Computed values

intermetallic PtCu2Al (F-43m) / r²SCAN / ΔE_f -0.49 eV atom⁻¹